Computed values

compound, space group, system, method, remark, result
In3Ga3Al2P8, Pm, "neutral phosphorus-site vacancy (VP) (site 5 of 8), calculated in a cell of 32 atoms", r2SCAN+D3(BJ)-ATM, "doubtful: the moment doesn't fit the electron count, so bands are partly filled on this k-mesh", total spin moment ms of the cell 0.889 μ_B; largest on-site spin moment 0.083 μ_B
silver aluminium oxide, P63/mmc, "platinum replacing aluminum (PtAl), 1/8 substitution", PBEsol, doubtful, total spin moment ms of the cell 0.178 μ_B; largest on-site spin moment 0.072 μ_B
MgCd2ZnTe4, Pm, "aluminum replacing zinc (AlZn), 1/4 substitution", HSE06, doubtful, total spin moment ms of the cell 0.000 μ_B; largest on-site spin moment 0.000 μ_B
half-Heusler TiPtGe, F-43m, "Lu substituting for Pt, 12.5% Lu", r2SCAN, -, total spin moment ms of the cell 3 μ_B
La2Si2O7, C2/m, "F substituting for O (site 1 of 3), 1 in 21", PBEsol, doubtful, total spin moment ms of the cell 0.485 μ_B; largest on-site spin moment 0.042 μ_B
double perovskite strontium aluminum tantalate, Fm-3m, "manganese replacing aluminum (MnAl), 1/4 substitution", r2SCAN, doubtful, total spin moment ms of the cell 4 μ_B; largest on-site spin moment 3.688 μ_B
Ca2MgO3, P-3m1, "Cu substituting for Mg, 1 in 4", PBEsol, -, total spin moment ms of the cell 1 μ_B; largest on-site spin moment 0.569 μ_B
zinc-blende aluminium arsenide, F-43m, "nickel replacing aluminum (NiAl), 1/16 substitution", r2SCAN, -, total spin moment ms of the cell 3 μ_B; largest on-site spin moment 1.336 μ_B
silicon(IV) oxide, C2/c, "vanadium replacing silicon (site 2 of 2), 1/18 substitution", r2SCAN, -, total spin moment ms of the cell 1 μ_B; largest on-site spin moment 0.790 μ_B
MgHg2Te3, P3m1, "bismuth replacing tellurium (BiTe) (site 3 of 6), 1/18 substitution", r2SCAN+D3(BJ), "doubtful: the moment doesn't fit the electron count, so bands are partly filled on this k-mesh", total spin moment ms of the cell 0.527 μ_B; largest on-site spin moment 0.091 μ_B
magnesium aluminium oxide, I41/amd, "tungsten replacing magnesium (WMg), 1/4 substitution", LDA, -, total spin moment ms of the cell 3.973 μ_B; largest on-site spin moment 2.895 μ_B
Ga2S2Te, I41md, "bismuth replacing sulfur (BiS), 1/16 substitution", LDA, "doubtful: the moment doesn't fit the electron count, so bands are partly filled on this k-mesh", total spin moment ms of the cell 0.823 μ_B; largest on-site spin moment 0.084 μ_B